Calculated properties

Calculations on neutral lanthanum on the indium site (La_{In}) in LaRhIn (P31m) (27-atom cell) with r2SCAN+SOC yield a density of states within about 0.4 eV of the Fermi energy of 0.690 states/eV per atom. Calculations on Bi substituting for Se (site 3 of 4) in In3GaSe4 (R3m) (1 in 16) with r2SCAN+D3(BJ) yield a lattice parameter a of 4.005 Å, a lattice parameter c of 49.46 Å, a mean dopant–neighbour distance over the 3 closest atoms of 2.680 Å and a ΔV/V (per-atom volumes) of 1.297 %. Calculations on a neutral niobium vacancy (V_{Nb}) in NbW₃ (Fm3̄m) (32-atom cell) with r2SCAN yield a density of states within about 0.4 eV of the Fermi energy of 0.520 states/eV per atom. With r2SCAN+rVV10, we obtain for a neutral aluminum vacancy (V_{Al}) in Fe₄AlSi₃ (P4/mmm) (32-atom cell) a density of states within about 0.4 eV of the Fermi energy of 0.663 states/eV per atom. Calculations on Y₃ScAl₄ (Im3̄m) with HSE06 yield a formation enthalpy of -0.5 eV per atom. Calculations on neutral magnesium on the zinc site (Mg_{Zn}) (site 2 of 2) in MgHg₂Zn₂S₅ (R3m) (30-atom cell, from the pure elements) with r2SCAN yield a ΔEf of -1.4 eV. Calculations on copper-site titanium (Ti_{Cu}) in cubic Cu₃N (1 in 24) with SOGGA (remark: doubtful) yield an energy of substitution of -0.3 eV. With PBEsol, we obtain for HfTiCu₃(100) surface (P4/nmm) (4.8 Å film) a density of states within about 0.2 eV of the Fermi energy of 1.007 states/eV per atom. Calculations on O substituting for C (site 2 of 5) in 15R-SiC (R3m) (1 in 35) with PBEsol yield an energy of substitution of -0.2 eV. With PET-OMat-S (machine-learned potential), we obtain for SrMg₅In₂(010) surface (Immm) (8.7 Å film) a surface formation energy of 0.5 J/m^2. Calculations on Cd₃Sn₂PbAs₃Sb₃ (Cm) with r2SCAN yield a transverse elastic wave velocity in the polycrystal of 1.731 km s⁻¹ and a Debye temperature (elastic) of 181.5 K. With PBEsol, we obtain for a (101) film of V₂Fe₃Al (about 11 Å thick ({310} on the underlying cubic axes), with Cu for the outermost Fe) a workfunction of 4.1 eV. Calculations on RbLiWO₄(100) surface (I4̄) (5.8 Å film) with PBEsol yield a valence band maximum below the vacuum level of 6.6 eV. Calculations on Ag₂Ga₂SSe₃ (C2) with r2SCAN yield a lattice parameter a of 12.29 Å, a b lattice parameter of 6.015 Å and a lattice parameter c of 5.884 Å. Calculations on YLuS₃ (Cmcm) with HSE06 yield a median optical transition energy of 6.392 eV. Calculations on a neutral lanthanum vacancy (V_{La}) (site 2 of 2) in La₃GeSe₂ (Immm) (30-atom cell, from the pure elements) with PBEsol yield a ΔEf of 3.9 eV.